At the SG4 level, SeSr2Te in R3m shows an average volume per atom of 33.1 Å³ per atom.